Simulation summary

1. La4As3Se (P2/c): MS0 near-Fermi-level density of states (DOS, window half-width ≈ 0.4 eV) 0.270 states/eV per atom
2. Cu-Pt-Au compound Cu4Pt4Au (#44): r2SCAN formation energy per atom -0.1 eV atom⁻¹
3. niobium telluride (Nb3Te4) (#176), Bi-on-Nb substitution (BiNb), 1/12 substitution: r2SCAN+SOC near-Fermi-level density of states (DOS, window half-width ≈ 0.4 eV) 0.423 states/eV per atom
4. TiCuAl (P-6m2), neutral Cu-on-Al antisite, 36-atom cell, from the pure elements: HSE06 (remark: doubtful: it includes the strain energy of another functional's geometry) formation enthalpy 1.4 eV
5. Nb-Ir-Pt compound Nb3IrPt2 (#123), (110) surface, d_slab = 7.9 Å: HSE06 (remark: doubtful: it includes the strain energy of another functional's geometry) surface energy σ 2.8 J m-2
6. lithium aluminum gallium oxide (Li3AlGa2O6) (#8), (010) surface, d_slab = 4.6 Å: MACE-MPA-0 (machine-learned potential) surface energy σ 0.8 J m-2
7. ordered BaTa0.5Nb0.5O3 (#225): PBEsol near-Fermi-level density of states (DOS, window half-width ≈ 0.4 eV) 0.254 states/eV per atom, VRH shear modulus G 99.56 GPa, Young's modulus (Voigt–Reuss–Hill average) 253.6 GPa, elastic stiffness coefficient c11 356.9 GPa, elastic stiffness coefficient c12 101.2 GPa, elastic stiffness coefficient c44 84.15 GPa
8. Si4C3Ge (#6): PET-OMat-S (machine-learned potential) mean atomic volume 13 A^3/atom
9. MgZnHfO4 (Imma), S substituting for O (next to 2 Hf, 1 Mg and 1 Zn), 1 in 16: PBEsol+U calculated widest band gap in the vicinity of the Fermi level 2.502 eV, calculated E_LUMO − E_HOMO 2.502 eV
10. Cu-Sn compound CuSn4 (#68): PET-OMAD-S (machine-learned potential) mean atomic volume 23 A^3/atom
11. yttrium bismuth selenide (Y6BiSe5) (#12), Te-on-Se substitution (TeSe) (site 2 of 3), 1/15 substitution: r2SCAN+D3(BJ) near-Fermi-level density of states (DOS, window half-width ≈ 0.4 eV) 0.432 states/eV per atom
12. Ca3InNSb2 (Immm), Te substituting for Sb, 1 in 10: HSE06 near-Fermi-level density of states (DOS, window half-width ≈ 0.4 eV) 0.089 states/eV per atom
13. Hf3S4Se2 (#157), two-dimensional crystal, 3 monolayers: rev-vdW-DF2 (remark: doubtful) electron affinity 5.4 eV
14. K5AgO2Cl2 (#65), neutral K vacancy (VK) (13-fold site), 30-atom simulation cell: r2SCAN total spin moment ms of the cell 1 μB, maximum local spin moment 0.169 μB
15. Ag2SiTe3 (#36), (010) surface, d_slab = 3.8 Å: WC valence band maximum below the vacuum level 5.2 eV
16. Y3Fe4Si4 (I-43m), neutral Y vacancy, 33-atom cell: PBEsol near-Fermi-level density of states (DOS, window half-width ≈ 0.4 eV) 0.922 states/eV per atom
17. AgCu3In (P-1), (001) surface, 6.1 Å film: PBEsol ⟨dNN⟩ 2.568 Å, z_max − z_min of the slab's atomic positions 4.883 Å, shortest interatomic contact 2.413 Å
18. yttrium aluminum nitride (Y3AlN) (#221), Co-on-Al substitution (CoAl), 1/7 substitution: MACE-MPA-0 (machine-learned potential) ΔE_sub 2.1 eV
19. HfPt3Se8 (C2/m), sheet, 2 layers: HSE06+D3 calculated energy gap 1.1 eV
20. Pd-Au-In compound Pd12AuIn3 (#123), neutral Pd vacancy (VPd) (site 3 of 5), 32-atom simulation cell: r2SCAN near-Fermi-level density of states (DOS, window half-width ≈ 0.4 eV) 0.738 states/eV per atom
21. vanadium chromium iron silicide (VCrFeSi) (#216): r2SCAN (remark: doubtful) bulk modulus B 239 GPa
22. Cr2ZnC (P63/mmc), neutral C vacancy, 32-atom cell, from the pure elements: PBEsol (remark: doubtful) formation enthalpy 1.0 eV
23. LaRhNiSnAs (#129): r2SCAN+rVV10 mean atomic volume 19 A^3/atom
24. high tridymite (silica): EV93 CBM effective mass 0.61 m₀; vs experimental value: SiO2 (amorphous): electron mass 0.5 m_e (film, tunnelling effective mass, thermally grown thin oxide, Fowler-Nordheim tunnelling)
25. Y-Ga-Al compound YGaAl2 (#123), Pb-on-Al substitution (PbAl), 1/16 substitution: LDA near-Fermi-level density of states (DOS, window half-width ≈ 0.4 eV) 0.369 states/eV per atom
26. cuprite (copper(I) oxide), Re-on-Cu substitution (ReCu), 1/16 substitution: MS1 (remark: doubtful) calculated widest band gap in the vicinity of the Fermi level 0.285 eV; vs experimental value: undoped Cu2O (cuprite, Pn-3m): band gap 2.2 eV
27. La2Ni2Zn (Immm), neutral La vacancy, 30-atom cell: PBEsol near-Fermi-level density of states (DOS, window half-width ≈ 0.4 eV) 0.795 states/eV per atom
28. Ti9Al3C2N (#164): PET-OMat-S (machine-learned potential) mean atomic volume 14 A^3/atom
29. barium oxide (#194): HSE06 calculated direct gap Eg,dir 3.510 eV; vs experimental value: BaO (NaCl type, Fm-3m): smallest direct gap 3.98 eV (single crystal, 2 K, direct gap at X point)
30. InSb2Se (#160), two-dimensional crystal, 3 monolayers: r2SCAN (remark: doubtful) electron work function 5.4 eV
31. CaO4Cl2, neutral O vacancy (VO) in a sheet, 28-atom simulation cell: r2SCAN+rVV10 calculated widest band gap in the vicinity of the Fermi level 3.144 eV, calculated E_LUMO − E_HOMO 3.144 eV
32. Sc-Hf-Ru compound Sc4HfRu (#123), Y-on-Sc substitution (YSc) (13-fold site), 1/16 substitution: HSE06 near-Fermi-level density of states (DOS, window half-width ≈ 0.4 eV) 0.656 states/eV per atom